Computed values

According to BLYP, the point defect Ir_{Hf} in scheelite hafnium germanate (1 in every 10 substituted) has a theoretical maximum bandgap in the neighbourhood of the Fermi energy of 2.236 eV and a theoretical HOMO-LUMO gap of 0.187 eV.
At the HSE06 level, monoclinic LaY₃O₆ (space group Cm) shows a Debye temperature from elastic constants of 360.8 K.
According to WC, V substituting for In in Ni3In (space group P63/mmc) (25% V) (remark: doubtful: the average over energy may be far from the value at the Fermi level itself, and can even change the other way) has a density of states within about 0.4 eV of the Fermi energy of 1.078 states/eV per atom.
According to r²SCAN, the point defect Sb_{Te} in a sheet of TaWS₃Te (1 in every 6 substituted) has a lattice parameter a of 3.257 Å, a unit-cell edge length b of 5.835 Å, a distance between the outermost atomic planes of 3.706 Å, an average distance from the dopant site to its 3 nearest neighbors of 2.909 Å and a relative change in area per atom of 0.054 %.
At the r²SCAN level, monoclinic Y₈InGa₃O₂ (space group Pm) shows an E_f of -1.34 eV/atom.
According to PBEsol+DMFT, the (1 1 0) facet of cubic NiCuTe (space group F4̄3m) (film thickness 4.1 Å) has a theoretical VBM–CBM gap of 0.00 eV.
At the r²SCAN level, the (1 1 0) facet of cubic TiAuAl (space group F4̄3m) (film thickness 8.5 Å) shows a theoretical VBM–CBM gap of 0.00 eV.
At the GGA-PBEsol level, the (0 1 0) facet of orthorhombic CoNi₂Te₂ (space group Ibam) (film thickness 20.7 Å) shows a surface energy per unit area of 0.47 J/m^2.
At the LDA level, the (101̄0) facet of trigonal AgAl₅ (space group P3̄m1) (film thickness 9.9 Å) shows a work function φ of 4.31 eV.
According to r2SCAN+SOC, the (1 0 0) facet of orthorhombic La₂Cu₂O₅ (space group Pbam) (film thickness 5.4 Å) has a density of states within about 0.2 eV of the Fermi energy of 0.481 states/eV per atom.
At the r²SCAN level, the (1 0 0) facet of tetragonal GaAl₄Sb₅ (space group I4̄m2) (film thickness 6.5 Å) shows an electron affinity (EA) of 4.81 eV.
At the optB88-vdW level, Na substituting for Hf in HfTiAsP (space group P-6m2) (1 in 8) (remark: doubtful: it includes the strain energy of another functional's geometry) shows a substitution energy of 2.18 eV.